Simulation summary

r²SCAN+rVV10 gives H2O adsorbed on a full inhibitor layer of methanethiol (bound by MeSH → CH3S* + ½ H2; 8.1 per nm²) on bare W(110) (1.48 nm² cell) a shortest distance from the molecule's H to the surface's S of 2.39 Å and a net Bader charge of the adsorbed molecule of -0.03 e.